DFT results

According to AM05, tetragonal titanium niobium nitride TiNbN₂ (space group P4/mmm, #123) ([001] axis strained uniaxially by +0.8%) (remark: doubtful: the k-mesh, or the interpolation on it, may be too coarse) has a density of states within about 0.2 eV of the Fermi level of 0.466 states/eV per atom and a mean Fermi velocity of 7.628 10⁵ m/s. According to r²SCAN, tetragonal W-Mo compound W₇Mo (space group P4̄m2, #115) ([001] axis strained uniaxially by +1.6%) has a density of states within about 0.2 eV of the Fermi level of 0.297 states/eV per atom. At the AM05 level, hexagonal tantalum chromium nitride Ta₂CrN₃ (space group P6̄m2, #187) (at 4 gigapascals) shows a density of states within about 0.2 eV of the Fermi level of 0.437 states/eV per atom. According to PBE, LaFe3Si2 (space group P6/mmm) (remark: not the ground state; doubtful) has a density of states within about 0.2 eV of the Fermi level of 1.132 states/eV per atom. According to GFN1-xTB (tight binding), orthorhombic Si₂CGe (space group Pmn2₁, #31) (+0.75% (001) biaxial strain) has a density of states within about 0.2 eV of the Fermi level of 0.053 states/eV per atom, an energy relative to the unstrained cell of 1.002 meV/atom and a mean in-plane stress, positive in tension of 1.353 GPa. At the PBE+D3(BJ) level, monoclinic tellurium (space group C2/m, #12) (remark: doubtful) shows a density of states within about 0.2 eV of the Fermi level of 0.485 states/eV per atom and an energy relative to the P3221 structure of 23.58 meV/atom. According to PBEsol, hexagonal potassium tin arsenide KSnAs (space group P6₃/mmc, #194) (remark: doubtful) has a density of states within about 0.2 eV of the Fermi level of 0.518 states/eV per atom. According to PBE, orthorhombic lutetium cobalt carbide LuCoC₂ (space group Amm2, #38) has a density of states within about 0.2 eV of the Fermi level of 0.397 states/eV per atom, a mean Fermi velocity of 2.481 10⁵ m/s, a Drude plasma energy (mean over directions) of 2.630 eV and a resistivity times mean free path, ρλ (mean over directions) of 20.02 10⁻¹⁶ Ω m². According to PBEsol, orthorhombic ruthenium niobium oxide RuNbO₄ (space group Cmmm, #65) (+2.4% (100) biaxial strain) has a density of states within about 0.2 eV of the Fermi level of 0.645 states/eV per atom, a largest spin moment on one atom of 0.000 μB, an energy relative to the unstrained cell of 20.69 meV/atom and a mean in-plane stress, positive in tension of 12.35 GPa. At the PBEsol level, monoclinic manganese iron boride MnFe₃B₄ (space group Pm, #6) (-2% (001) biaxial strain) shows a density of states within about 0.2 eV of the Fermi level of 0.617 states/eV per atom, a spin polarisation near the Fermi level of -67.43 %, a largest spin moment on one atom of 1.576 μB, an energy relative to the unstrained cell of 10.03 meV/atom and a mean in-plane stress, positive in tension of -10.00 GPa. According to revPBE, orthorhombic Ni₅CoSi₂Ge (space group Amm2, #38) (cell parameters taken from Pd₅CoSi₂Ge) has a density of states within about 0.2 eV of the Fermi level of 0.678 states/eV per atom. According to PBE, CsCl-type LiPd (space group Pm3̄m, #221) has a density of states within about 0.2 eV of the Fermi level of 0.328 states/eV per atom, a mean Fermi velocity of 7.920 10⁵ m/s, a shear modulus (Hill average) of 29.63 GPa, a Young's modulus (Hill average) of 78.46 GPa, an elastic constant C11 of 96.88 GPa and an elastic constant C12 of 62.91 GPa. According to PBEsol, Mg3Fe3As4 (space group P-43m) (remark: not the ground state; doubtful) has a density of states within about 0.2 eV of the Fermi level of 0.643 states/eV per atom. According to PBE, trigonal Pb-Sn compound PbSn (space group P3m1, #156) (cell parameters taken from PbGe) has a density of states within about 0.2 eV of the Fermi level of 0.437 states/eV per atom. At the RPBE level, cubic scandium titanium nitride Sc₃TiN₄ (space group Pm3̄m, #221) (cell parameters taken from YSc₃N₄) shows a density of states within about 0.2 eV of the Fermi level of 0.206 states/eV per atom and a largest spin moment on one atom of 0.000 μB. At the PBEsol level, B2 TiRu ([001] axis strained uniaxially by +2%) shows a density of states within about 0.2 eV of the Fermi level of 0.269 states/eV per atom, a mean Fermi velocity of 6.522 10⁵ m/s, an energy relative to the unstrained cell of 6.003 meV/atom and a uniaxial stress, positive in tension of 6.813 GPa.